First-principles data

Calculations on a sheet of SnSiS2Se2 (Pm) (1 layer) with optB88-vdW (remark: doubtful: it includes the strain energy of another functional's geometry) yield a ΔE_f of -0.33 eV atom⁻¹.

With PBEsol, we obtain for a (0001) slab of CrSr3N3 (P6_3/m) (13.0-Å-thick slab) (remark: doubtful: a reported test of magnetic order or of stability may not show what is said of it) an electronic DOS in a window of about ±0.2 eV centered on the Fermi energy of 0.229 states/eV per atom.

Calculations on an isolated sheet of hexagonal GaTe (thickness 1 layer) with LDA yield a cleavage energy E_cl of 0.15 J m⁻².

With PBE, we obtain for ordered Cs2Sb1.5As0.5P (Cm) a V/N of 46.2 Å³/atom.

With SevenNet-l3i5 (machine-learned potential), we obtain for ZnCdIn4O8 (F-43m) a Voigt–Reuss–Hill shear modulus of 49.79 GPa, a Young's modulus (Voigt–Reuss–Hill average) of 133.3 GPa, a highest Γ-point phonon frequency of the simulation cell of 591.2 cm^-1, a mixing energy relative to CdIn2O4 and ZnIn2O4 in the Fd-3m structure of 8.273 meV/atom, a Poisson's ratio (Voigt–Reuss–Hill average) of 0.338 and a speed of sound (longitudinal, polycrystalline) of 5.586 km/s.

Calculations on an isolated sheet of ordered AlTe0.5Se0.5 with r2SCAN (remark: doubtful) yield an electron affinity (EA) of 3.55 eV.

With HSE06@PBE, we obtain for a (11-20) slab of Cd3Se2Te (P3m1) (4.5-Å-thick slab) an ionisation energy of 6.16 eV.

With r2SCAN, we obtain for a Ti_Al center (site 3 of 6) in Al6GaP7 (Cm) (1 out of 18) a lattice parameter along the a axis of 16.86 Å, a b-axis lattice constant of 3.886 Å, a length of lattice vector c of 9.501 Å, an average bond length at the dopant site (4 nearest neighbors) of 2.437 Å and a relative change in volume per atom of 0.601 %.